DFT results

Calculations on interstitial magnesium (Mg_i) in ordered GeSe0.25S0.75 in No. 2 (ordered alloy) with r²SCAN+rVV10 yield a nearest-neighbor Mg-S distance (charge state +2) of 2.39 Å.